Calculated properties

We ran DD-PBE0 on diffusion of the O vacancy along the (101) twin boundary in monoclinic ZrO2 (charge +2) (remark: not checked against measurements; no finite-size charge correction) and found that its migration energy along [010] is 1.36 eV, its migration energy along [-101] is 0.77 eV and its minimum migration barrier over directions, relative to the bulk value is 0.03 eV.
We ran RPBE//rev-vdW-DF2 on A15 Mo3Si (remark: not checked against measurements) and found that its harmonic formation free energy at 200 °C is -0.308 eV/atom, its harmonic formation free energy at 300 °C is -0.307 eV/atom and its harmonic formation free energy at 400 °C is -0.307 eV/atom.
We ran RPBE//r2SCAN+rVV10 on the etch step (*NH)2(*O)Si(OH) + HCl(g) → (*NH)(*O)SiCl(OH) + *NH2 (HCl breaking the Si-N back bond) on amorphous Si2N2O with 1.7 NH2, 3.4 OH and 3.4 NH per nm² (at the Si that starts bonded to O at 1.62, O at 1.66, N at 1.70 and N at 1.73 Å, whose 1.73 Å bond breaks, 1.18 nm² cell) (remark: not checked against measurements; its edge-sharing tetrahedra may be unusually reactive; one patch of a glass that a learned potential made; one site of one small amorphous model; the surface is metastable, as it has a lower form) and found that its E(product) − E(separated reactants) is 0.12 eV.
We ran RPBE on rescaled rev-vdW-DF2 geometries on W in place of one N atom 4.8 Å below the N-terminated ε-TaN(10-11) surface (W relaxes off the site) (remark: the same calculation in rev-vdW-DF2 missed its lab check on pure metals; metastable, as a structure with a displaced host atom lies over 1 eV lower) and found that its substitution energy (W taken from solid W, N returned to gaseous NH3 minus 3/2 H2) is 9.07 eV.
We ran RPBE//rev-vdW-DF2 on surface decomposition of SiCl2N(CH3)2* to SiClN(CH3)2* + Cl* on the Si termination of TiSi2(111) in the C54 phase and found that its E_TS − E_IS, with the adsorbed reactant as initial state is 0.68 eV.
When the dissociation of an isolated NH2I molecule into NH2 and I⁻ upon capture of a free electron is calculated with CCSD(T)//ωB97X-D3(BJ) (remark: not checked against measurements), the thermochemical onset at 0 K is -1.14 eV.
We ran a collision-limit estimate on ωB97M-V//PBE0-D3(BJ) with Lindemann falloff on the gas-phase reaction CHCCCH → CHCCC + H (remark: not checked against measurements) and found that its upper bound on the rate constant as log10(k/s⁻¹), 300 °C, 100 Pa N2 is -31.8.
We ran DFT-HSE06 on interstitial O in amorphous In-Ga oxide (In:Ga = 2:1) (at a site where it rests at charge 0 as a peroxide ion, with O bonded to Ga at 1.88 Å, In at 2.39 Å, and O bonded to Ga at 1.90 Å, In at 2.23 Å, Fermi level at the conduction band minimum, against ½O2) (remark: a learned potential made the glass; not checked against measurements, and a related check on crystals missed; one site in one model) and found that its energy required to form the defect in charge state 0 is 0.87 eV and its energy required to form the defect in charge state -2 is -0.63 eV.
We ran ωB97X-D3(BJ) on gaseous GeCl3(O2CH) (name: trichloro(formato)germane) and found that its vibrational zero-point energy is 0.784 eV, its lowest harmonic vibrational frequency is 85 cm-1 and its highest harmonic frequency is 3090 cm-1.
We ran r2SCAN+rVV10 on polar orthorhombic (Pca21) Hf0.5Zr0.5O2 with Mn on 3.12% of the cation sites and compensating vacancies on 1.56% of the O sites (stress-free, one quasi-random Zr16Hf15MnO63 cell, uniform polarization reversal with oxygen crossing the cation planes, through Pbcm) and found that its average displacement of the anions with respect to the cations is 0.695 Å and its Z* of an anion averaged over its travel is -2.01 e.
We ran optB88-vdW//r2SCAN+rVV10 on the reaction CoCp(CO)2 → Co(C5H5)(CO)* + CO* (CoCp(CO)2 = dicarbonyl(cyclopentadienyl)cobalt) at a full inhibitor layer of acetylacetone (enol) (bound by Hacac → C5H7O2* + ½ H2; 2.5 per nm²), less one molecule per cell, on Ru(0001) (clean surface) (1.57 nm² cell) (remark: not checked against measurements; from a constrained structure, not a true saddle) and found that its TS energy relative to separated reactants is -2.11 eV.
When MoCl5 adsorbed on the clean α-MoO3(010) surface (coverage 0.77 per nm², intact) is calculated with r2SCAN+rVV10 (remark: the gap nearly closes, so it's sensitive to the cell and method), the Bader charge on the adsorbate (net, positive for electron loss) is 0.17 e, the VL shift upon adsorption is 0.08 eV and the modulus of the adsorbate's Hirshfeld-projected spin magnetic moment is 0.77 μB.
We ran LAK on r2SCAN geometries on a Zn atom (bonded to 5 O; to 4 O without the defect; 3.89 Å from the defect) at an O vacancy holding one H (charge +1; as H on metal; the missing O was bonded to 1 In, 1 Ga and 2 Zn; nearest metals Zn at 1.9 Å, Ga at 1.9 Å, In at 2.2 Å, Zn at 2.4 Å and In at 3.4 Å) in amorphous InGaZnO_x (In/Ga/Zn molar ratio 1/1/2) (remark: such values missed their lab check; a learned potential made the glass) and found that its ⁶⁷Zn quadrupole coupling constant (C_Q) is 16.0 MHz.
We ran optB88-vdW//rev-vdW-DF2 on cementite-type Pd3Si (remark: counts from a falsely ferromagnetic state of an element) and found that its formation energy per atom is -0.55 eV/atom. In the lab, it shows a formation enthalpy of -252.3 kJ/mol.
We ran DFT-r2SCAN on an O atom (bonded to 1 In, 1 Ga and 1 Zn; 3.79 Å from the defect) at an O vacancy (charge 0; the missing O was bonded to 1 In, 1 Ga and 1 Zn; nearest metals Zn at 2.2 Å, In at 2.2 Å, Ga at 2.6 Å, Zn at 3.2 Å and Zn at 3.3 Å) in low-density a-InGaZnO4 (ρ = 5.53 g/cm³) (remark: not checked against measurements; a learned potential made the glass; it may ionize in a larger cell; with the core hole its sign may differ) and found that its O 1s binding energy shift in the initial-state approximation, relative to the O mean in the pristine film is -0.12 eV and its O 1s BE shift (initial state only, same atom, defective minus pristine) is -0.11 eV.
We ran DFT-r2SCAN on arsenic on the silicon site neighboring a hydrogen interstitial defect in 4H-CSi (4H polytype, charge 0, Cs symmetry, local vibrational mode: the 3rd highest of 3) and found that its proportion of the vibrational mode's kinetic energy localised on the hydrogen of the defect is 0.93 and its vibration angle of the defect's H atom with respect to the c-axis is 89 deg.
We ran vdW-DF2 on AlHMe2 adsorbed on bare RuAl(110) (coverage 1.00 per nm², intact) (remark: partly dissociated, with a bond stretched by over 18%; at best metastable, as a reacted form is lower in r2SCAN+rVV10) and found that its shortest H(adsorbate)-Ru(surface) bond length is 1.72 Å.
When HfCl4 adsorbed on a full inhibitor layer of dichlorodimethylsilane (bound by SiMe2Cl2 + H* → SiC2H6Cl* + HCl; 2.6 per nm²), less one molecule per cell, on amorphous Si3N4 with 4.3×10¹⁴ cm⁻² NH2 and 4.3×10¹⁴ cm⁻² NH (1.16 nm² cell, gas at 10 Pa) is calculated with transition-state theory on ωB97M-V//r2SCAN+rVV10 (remark: not checked against measurements; one patch of a glass that a learned potential made; the slab has a lower form; with estimated vibrations), the log10 θ_eq of the intact molecule at 250 °C, neglecting reactions is 0.0.
We ran r2SCAN + defect scattering theory on titanium on the aluminum site in monoclinic AlCu (C2/m) (the 4i Al site whose nearest neighbor is Cu at 2.50 Å, cell with β = 125°) (remark: not checked against measurements) and found that its orientationally averaged specific residual resistivity (dilute limit) is 18.2 μΩ cm per at.%, its Δρ_0,a/c in the dilute limit is 17.9 μΩ cm per at.%, its Δρ_0,b/c in the dilute limit is 16.7 μΩ cm per at.% and its residual resistivity increase per at.% of defects along [001], dilute limit is 16.7 μΩ cm per at.%.
We ran DFT-HSE06 on defect complex V_O + 2 H near the heterointerface of an amorphous HfO2 film on amorphous InGa3Zn2O8 (5.8 Å into the amorphous HfO2 from interface 1) (remark: one site in one model; the passivant doesn't stay bonded at the defect) and found that its net magnetic moment (spin only) in charge state +3 is 1 μB and its max. Hirshfeld spin per atom (Hf, q = +3) is 0.32 μB.
When CH2CCH2* → CH2CCH* + H* on Ir(111) is calculated with optB88-vdW//rev-vdW-DF2 (remark: not checked against measurements), the ΔE_rxn (species adsorbed separately) is -0.10 eV.
We ran HISS on ordinary Zn–O bond in the vicinity of the interface of amorphous HfO2 on amorphous InGaZn4O7 (1.9 Å into the amorphous InGaZn4O7 from interface 2, total charge 0, reaction: Zn-O + H2 → Zn-H + H-O) (remark: one path at one site in one model; may include a change elsewhere in the stack; not checked against measurements) and found that its initial-state energy on the reaction path, measured from the bare neutral site and isolated H2 is 0.16 eV, its energy of the transition state with respect to the neutral site plus free H2 is 0.91 eV and its final-state energy, E_FS, with the bare neutral site and H2 in the gas phase as the energy zero is 0.71 eV.
We ran r2SCAN-D4//ωB97X-D3(BJ) on the gas-phase dissociative ionization e⁻ + Sn(O)Me → SnMe⁺ + O + 2 e⁻ (remark: not checked against measurements) and found that its thermochemical onset at 0 K is 10.82 eV.
When the wet-chemical oxidation of the germanium–silicon bond in Ge(SiH3)2F–SiH3 (SiGe cluster model) by aqueous peracetic acid (3 further explicit waters, etchant at 1 mol/L, multistep oxidation) is calculated with LC-ωPBE-D3(BJ)/SMD//B3LYP-D4 (remark: this method missed its lab check), the G(reactant complex) − G(separated reactants) at 25 °C is 20.0 kJ mol⁻¹, the G_rel of the Si–O bond-forming, H-transfer transition state TS1 (25 °C, zero at separated reactants) is 76.8 kJ mol⁻¹, the Gibbs energy change on forming the intermediate (bond not yet broken) from the isolated reactants at 25 °C is 81.6 kJ mol⁻¹, the Gibbs energy of the second transition state relative to the separated reactants (Ge-O forms, Ge-Si breaks, O-O breaks and H transfer, 25 °C) is 103.6 kJ/mol and the relative Gibbs energy of the post-reaction complex (25 °C, separated reactants as zero) is -423.2 kJ mol⁻¹.
We ran ωB97M-V//ωB97X-D3(BJ) on gaseous Rh(O)H2⁻ (singlet, anion of: dihydridooxorhodium) and found that its E(triplet) − E(singlet) is 0.18 eV.
We ran DFT-r2SCAN on brittle cleavage parallel to the (211) crystallographic plane of cubic Si (Fd-3m) (a cut that shares one atomic plane's atoms between the two sides) (remark: this cut was chosen for its relaxed work, and a flat one may break fewer bonds; on a k-mesh that may miss the band edges) and found that its theoretical E_g (rigid opening δ = 1.05 Å) is 0.13 eV, its theoretical E_g (rigid opening δ = 1.4 Å) is 0.00 eV, its theoretical E_g (rigid opening δ = 1.9 Å) is 0.00 eV, its theoretical E_g (rigid opening δ = 2.6 Å) is 0.00 eV and its theoretical E_g (rigid opening δ = 3.6 Å) is 0.00 eV.
We ran B2GP-PLYP-D3(BJ)//ωB97X-D3(BJ) on the gas-phase dissociative electron attachment e⁻ + WO(OH)2 → W(OH)2⁻ + O (remark: not checked against measurements) and found that its thermochemical onset at 0 K is 7.36 eV.
When one Cl2 molecule in porous methylated silica glass (SiCOH) containing two CH3 groups per three Si (modeled by Si27C18O45H54) is calculated with rev-vdW-DF2 on r2SCAN+rVV10 geometries (remark: not checked against measurements; the glass is a bond-switching model; for the intact gas, which may also react with the glass), the solution energy at the most stable site (relative to the free gas, negative if bound, median of 5 cells) is -0.45 eV.
When SiF(CH3)3* → Si(CH3)3* + F* on W(110) is calculated with harmonic transition-state theory on optB88-vdW//rev-vdW-DF2 (remark: the same calculation in rev-vdW-DF2 missed its lab check on barriers), the log10 of the forward rate constant in s⁻¹ at 200 °C is 3.7, the log10 of the forward rate constant in s⁻¹ at 300 °C is 5.1, the log10 of the forward rate constant in s⁻¹ at 400 °C is 6.0, the log₁₀(k_−1/s⁻¹), reverse step, per site with θ = 1 for each reacting adsorbate, T = 300 °C is 3.7 and the log10 of the reaction probability per incident gas molecule at 300 °C is -5.7.
When a freestanding (110)-oriented tetragonal HfO2 (P42/nmc) thin film with a thickness of 6 cation layers (indexed on a 3.6 × 3.6 × 5.2 Å cell, with 1 HF taken up on each face per 26 Å² cell) is calculated with r2SCAN on r2SCAN+rVV10 geometries (remark: not checked against measurements; it may have no barrier to the lower form; only metastable), the specific surface energy (mean of both faces, relative to the crystal and free HF at 0 K) is 0.50 J/m^2 and the formation energy relative to monoclinic P21/c bulk and gas-phase HF at 0 K is 282.5 meV per cation.
We ran r2SCAN+rVV10 on zirconium-doped wurtzite AlN (6.25% of the cation sites) with 2.08% compensating cation vacancies ((0001) film at +1% biaxial strain, one quasi-random Al44Zr3N48 cell) and found that its mass density is 3.424 g cm⁻³, its effective polar phonon frequency perpendicular to c is 638 cm-1 and its effective polar phonon frequency for E ∥ c is 515 cm-1.
We ran PW6B95-D3(BJ)//ωB97X-D3(BJ) on the gas-phase reaction WCl5 + SiF(OSiH3)3 → WCl4F + SiCl(OSiH3)3 (second reactant: a molecular model of a fluoride; surface modeled: silica) (remark: not checked against measurements; strong spin-orbit coupling is left out) and found that its ΔH of reaction at 298 K is 36.9 kJ mol⁻¹.